r²SCAN gives C40 vanadium disilicide a largest local moment of 0.18 Bohr magnetons, a volume magnetization μ_0M of 0.06 T, a magnitude of the spin polarization at the Fermi level of 16 % and an E(lowest non-FM order) − E(FM) of 1 meV per magnetic atom.
r²SCAN predicts that K2CuO3 (Cmcm) has a largest local moment of 0.65 Bohr magnetons, a volume magnetization μ_0M of 0.00 T and an E(lowest non-FM order) − E(FM) of -42 meV per magnetic atom.
r2SCAN+U predicts that FeCrO3(PO4) (P2_1, no. 4) has a largest local moment of 3.95 Bohr magnetons, a volume magnetization μ_0M of 0.00 T and an E(lowest non-FM order) − E(FM) of -12 meV per magnetic atom.
r²SCAN gives potassium iron oxide (K3Fe2O8) (R-3m, no. 166) a largest local moment of 1.01 Bohr magnetons, a volume magnetization μ_0M of 0.18 T, a magnitude of the spin polarization at the Fermi level of 100 % and an E(lowest non-FM order) − E(FM) of 6 meV per magnetic atom.